WRbCsS4 in P2_1/m by hybrid DFT (HSE06) → calculated direct band gap 3.02 eV, calculated band gap with SOC 2.99 eV, calculated E_g^dir (with SOC) 3.01 eV
Ruddlesden-Popper ZrBa2O4 by GW (G₀W₀@r2SCAN) → calculated direct band gap 5.38 eV, spectral weight of the quasiparticle peak at the VBM 0.76, quasiparticle residue at the bottom of the conduction band 0.82, calculated band gap with SOC 5.20 eV, calculated E_g^dir (with SOC) 5.36 eV
PaK3F8 in I4/mmm by hybrid DFT (HSE06) → calculated direct band gap 6.77 eV, calculated band gap with SOC 6.57 eV, calculated E_g^dir (with SOC) 6.57 eV
CeAgLiCl6 in P-31c by hybrid DFT (HSE06) → calculated direct band gap 2.20 eV, calculated band gap with SOC 2.04 eV, calculated E_g^dir (with SOC) 2.04 eV
B-type scandium sesquioxide by GW (G₀W₀@r2SCAN) → calculated direct band gap 6.20 eV, spectral weight of the quasiparticle peak at the VBM 0.77, quasiparticle residue at the bottom of the conduction band 0.80 [measured: Sc2O3 (cubic, Ia-3): band gap 6.0 eV]
NiRhAsO6 in P-31c by hybrid DFT (HSE06) → calculated direct band gap 0.30 eV
CoRh2TiO6 in R3 by r2SCAN+U → calculated direct band gap 1.60 eV
PrLi3As2 in P-3m1 by DFT (r2SCAN) (remark: 4f levels left out) → calculated direct band gap 1.06 eV
EuFrO2 in P6_3/mmc by DFT (r2SCAN) → calculated direct band gap 0.51 eV, calculated band gap with SOC 0.16 eV
SrOs2O8 in C2/m by hybrid DFT (HSE06) → calculated direct band gap 1.37 eV
YCrB2O6 in R-3 by hybrid DFT (HSE06) → calculated direct band gap 5.01 eV
PaCu2Ba2Se5 in C2/m by hybrid DFT (HSE06) → calculated direct band gap 1.40 eV
MnNiI4 in R-3m by hybrid DFT (HSE06) → calculated direct band gap 2.40 eV, calculated band gap with SOC 1.92 eV
Fe5NiO8 in C2/m by hybrid DFT (HSE06) → calculated direct band gap 0.87 eV
CsN3H8 in C222_1 by hybrid DFT (HSE06) → calculated direct band gap 3.61 eV, calculated band gap with SOC 3.61 eV
Bi2GaLiCs2 in Ibam by hybrid DFT (HSE06) → calculated direct band gap 0.88 eV, calculated band gap with SOC 0.17 eV, calculated E_g^dir (with SOC) 0.27 eV